DFT results

r²SCAN+rVV10 gives P-3m1 Ag2F(01-11) on Pa-3 ZnSe2(110) (remark: this method failed a lab check: work of separation) a work per unit area to separate the interface into two free surfaces of 1.04 J m-2.

r²SCAN+rVV10 gives Pnma Ca2GeO4(010) on I41/amd TiO2(112) a work per unit area to separate the interface into two free surfaces of 1.30 J m-2, a d_min (film–substrate) of 1.87 Å and an interfacial dipole shift of -1.75 eV.

r²SCAN+rVV10 gives a Re(10-10)/FeSn2(110) stack a work per unit area to separate the interface into two free surfaces of 3.57 J m-2, a d_min (film–substrate) of 2.60 Å and a contact potential difference of 0.35 eV.

HSE06 + spin-orbit coupling predicts that AlAs/Al0.3125Ga0.6875As on In0.0625Al0.9375As(001) has a CBM of Al0.3125Ga0.6875As relative to AlAs of 0.087 eV, a VBM of AlAs relative to Al0.3125Ga0.6875As of -0.415 eV, a theoretical E_g(AlAs) of 1.953 eV and a theoretical E_g(Al0.3125Ga0.6875As) of 1.625 eV.

r²SCAN+rVV10 gives Pm-3m BaSnO3(100) on Fm-3m CaO(100) a work per unit area to separate the interface into two free surfaces of 1.45 J m-2, a d_min (film–substrate) of 2.09 Å and an interfacial dipole shift of 1.24 eV.

r²SCAN+rVV10 with HSE06 band edges predicts that IrF3(01-12) on top of GaF3(01-12) has a VBM of IrF3 relative to GaF3 of 4.32 eV and a CBM of IrF3 relative to GaF3 of -0.21 eV.

r²SCAN+rVV10 predicts that a V3Sb(110)/SiGe(110) stack has a d_min (film–substrate) of 2.39 Å and an interfacial dipole shift of -1.15 eV.

r²SCAN+rVV10 gives a Zr2InN(0001)/SrWO4(101) stack (remark: this method failed a lab check: work of separation) a work per unit area to separate the interface into two free surfaces of 1.94 J m-2.

r²SCAN+rVV10 predicts that Fm-3m Rb2S(110) on Fddd BaAu2P4(001) has a d_min (film–substrate) of 2.22 Å.

r²SCAN+rVV10 gives R-3m KPrTe2(10-14) on I-42d MgGeAs2(110) a work per unit area to separate the interface into two free surfaces of 0.51 J m-2, a d_min (film–substrate) of 2.65 Å and an interfacial dipole shift of -0.63 eV.

r²SCAN+rVV10 predicts that a BaTe2(100)/Na4OI2(001) stack has a work per unit area to separate the interface into two free surfaces of 0.28 J m-2, a d_min (film–substrate) of 3.13 Å and an interfacial dipole shift of 0.72 eV.

DFT (r2SCAN) predicts that the a-Al2O3–Au3Ti interface (remark: a learned potential made the glass; this method failed a lab check: effective work function on HfO₂) has an effective metal work function of 4.362 eV.

r²SCAN+rVV10 predicts that a CuTe(001)/cubic HfO2(111) stack has a d_min (film–substrate) of 3.30 Å and an interfacial dipole shift of -0.20 eV.

r²SCAN+rVV10 gives Cu(111) on top of ZnTiO3(0001) (remark: this method failed a lab check: a work of adhesion's change between two substrates) a reversible work per unit area to separate the interface into two free surfaces of 1.05 J m-2, an adhesion energy W_ad (capped at twice the metal's surface energy) of 1.05 J m-2 and an equilibrium contact angle of 116 degrees.

r²SCAN+rVV10 predicts that a TiAlN2(001) [rock salt (100)]/Bi2Te3(0001) stack (remark: this method failed a lab check: work of separation) has a work per unit area to separate the interface into two free surfaces of 0.94 J m-2.

r²SCAN+rVV10 predicts that an AgYTe2(001)/Ca3VN3(100) stack has a work per unit area to separate the interface into two free surfaces of 0.89 J m-2, a d_min (film–substrate) of 2.18 Å and an interfacial dipole shift of 2.12 eV.